compound	symmetry	case	functional	remark	result
CaMn4Si4Zr	P4/mmm	Al_Si center (site 2 of 2), on 1 of 16 sublattice sites	GGA-PBEsol	-	electronic DOS in a window of about ±0.4 eV centered on the Fermi energy 0.641 states/eV per atom; total spin moment m_s of the cell 30.02 μ_B; largest atomic spin magnetic moment 1.963 μ_B
4Ha-tantalum diselenide	-	Ga_Ta center (site 1 of 3), x_Ga = 6.25%	HSE06+D3(BJ)	-	electronic DOS in a window of about ±0.4 eV centered on the Fermi energy 0.440 states/eV per atom
CoHf3	Cmcm	-	SOGGA	-	electronic DOS in a window of about ±0.4 eV centered on the Fermi energy 1.192 states/eV per atom
NiPTi	Pnma	Al_Ni center, on 1 of 8 sublattice sites	r2SCAN+rVV10	-	electronic DOS in a window of about ±0.4 eV centered on the Fermi energy 0.573 states/eV per atom
Al6Cu2IrRu3	P4/mmm	neutral O_i center, periodic cell with 48 atoms	r2SCAN+rVV10	-	electronic DOS in a window of about ±0.4 eV centered on the Fermi energy 0.450 states/eV per atom
GaMn2Ta	P4/mmm	Sn_Ga center, on 1 of 8 sublattice sites	r2SCAN meta-GGA	doubtful: the cells may be in different spin or electronic states, so their differences needn't come from the stated change	electronic DOS in a window of about ±0.4 eV centered on the Fermi energy 0.573 states/eV per atom; spin polarization near the Fermi level 17.04 %; total spin moment m_s of the cell 34.65 μ_B; largest atomic spin magnetic moment 2.963 μ_B
As2GeLa4	I-42d	Sb_As center, on 1 of 8 sublattice sites	GGA-PBEsol	-	electronic DOS in a window of about ±0.4 eV centered on the Fermi energy 0.786 states/eV per atom
C2Ta3Zn	P63/mmc	-	GGA-PBEsol	-	electronic DOS in a window of about ±0.4 eV centered on the Fermi energy 0.385 states/eV per atom
B2Cu5Pd5	F-43m	neutral V_Pd center (14-fold site), periodic cell with 24 atoms	GGA-PBEsol	-	electronic DOS in a window of about ±0.4 eV centered on the Fermi energy 0.332 states/eV per atom
BaNb4O6	P4/mmm	-	HSE06 hybrid DFT	-	electronic DOS in a window of about ±0.4 eV centered on the Fermi energy 0.160 states/eV per atom
Ca2MnRh3	R-3m	neutral Mn_Rh center, periodic cell with 36 atoms	HISS	-	electronic DOS in a window of about ±0.4 eV centered on the Fermi energy 0.331 states/eV per atom; spin polarization near the Fermi level 1.28 %; total spin moment m_s of the cell 4.525 μ_B; largest atomic spin magnetic moment 4.302 μ_B
PtS2SnTe2	Pm	As_Te center (next to 1 Pt and 2 Sn), on 1 of 8 sublattice sites	rVV10	doubtful: it relaxed to a cell whose proportions differ from the given one's by over 8%	electronic DOS in a window of about ±0.4 eV centered on the Fermi energy 0.351 states/eV per atom